DFT results

ordered Hf0.6Zr0.4N (space group R-3m), neutral vacant Zr site, 30-atom cell, from the pure elements; DFT (PBE); E_f 2.31 eV